DFT results

WMo3S3Se5 (P3m1)
functional: GLLB-SC
electron effective mass: 0.66 m0

selenium (Se) (P3_121), -0.75% isotropic strain within the (0001) plane
functional: PBE+D3(BJ)
electron effective mass: 0.08 m0

barium hafnium titanium oxide (Ba3HfTi2O9) (P4/mmm), under an applied pressure of 3 GPa
functional: DFT-LDA
electron effective mass: 0.61 m0

PbGeO2 (Cmc21)
functional: rev-vdW-DF2
electron effective mass: 0.34 m0

ordered Mg0.375Zn0.625O (Cm)
functional: DFT (PBEsol)
electron effective mass: 0.23 m0

strontium gallium zirconium oxide (SrGa2ZrO6) (R32)
functional: DFT (PBE)
electron effective mass: 0.73 m0

CsSnClI2 (Pmmm), -0.5% [010] uniaxial strain
functional: PBE+D3(BJ)
electron effective mass: 0.82 m0

barium calcium zirconium oxide (BaCaZr2O6) (I-42m)
functional: DFT (PBEsol)
electron effective mass: 0.98 m0

BaSrHfTiO6 (Cm), +2% [001] uniaxial strain
functional: DFT (r2SCAN)
electron effective mass: 0.72 m0

ScGaAl2N4 (P3m1)
functional: DFT (PBE)
electron effective mass: 0.26 m0

Sc2Ge2Te5 (P-3m1)
functional: GLLB-SC
electron effective mass: 0.49 m0

Ba4GaTaO8 (C2/m), +1.2% uniaxial strain along [100]
functional: DFT (PBEsol)
remark: doubtful
electron effective mass: 1.50 m0